Simulation summary

r2SCAN gives the lanthanum nickel silicide LaNi<sub>4</sub>Si [Cmmm, no. 65] (remark: without LO-TO splitting) a top optical phonon of 367 cm-1.

r2SCAN+rVV10 gives PbCl2-type barium bromide chloride (remark: without LO-TO splitting) a top optical phonon of 164 cm-1.

r2SCAN+rVV10 predicts that In2TeSe [P-6m2] (remark: without LO-TO splitting) has a top optical phonon of 215 cm-1.

r2SCAN+rVV10 gives CsBaPS<sub>4</sub> [Pnma, no. 62] (remark: without LO-TO splitting) a top optical phonon of 579 cm-1.

r2SCAN+U predicts that MgNiF6 [R-3] (remark: without LO-TO splitting) has a top optical phonon of 646 cm-1.

r2SCAN predicts that HfZrGa [Fmmm] (remark: without LO-TO splitting) has a top optical phonon of 230 cm-1.

PBEsol+U predicts that CuNb2O6 [Pbcn] (remark: without LO-TO splitting) has a top optical phonon of 896 cm-1.

r2SCAN gives the Ca-Mg-Sn compound Ca<sub>3</sub>MgSn<sub>2</sub> [Ibam, no. 72] (remark: without LO-TO splitting) a top optical phonon of 256 cm-1.

r2SCAN gives Eu3GaO6 [Cmc21] (remark: without LO-TO splitting) a top optical phonon of 649 cm-1.

r2SCAN gives bismuth copper oxytelluride (BiCuOTe) [P4/nmm, no. 129] (remark: without LO-TO splitting) a top optical phonon of 374 cm-1.

r2SCAN gives RbK(NO₃)₂ [C2/c, no. 15] (remark: without LO-TO splitting) a top optical phonon of 1419 cm-1.

r2SCAN+U predicts that the strontium manganese fluoride SrMn<sub>2</sub>F<sub>6</sub> [P-31m, no. 162] (remark: without LO-TO splitting) has a top optical phonon of 422 cm-1.

r2SCAN gives FeSi-type OsSi [P213] (remark: without LO-TO splitting) a top optical phonon of 478 cm-1.

r2SCAN predicts that Gd5Y3O12 [I212121] (remark: without LO-TO splitting) has a top optical phonon of 575 cm-1.

r2SCAN+rVV10 gives the gallium aluminum antimonide Ga<sub>7</sub>AlSb<sub>8</sub> [F-43m, no. 216] (remark: without LO-TO splitting) a top optical phonon of 322 cm-1.

r2SCAN+rVV10 predicts that cubic perovskite cesium calcium bromide (remark: without LO-TO splitting) has a top optical phonon of 219 cm-1.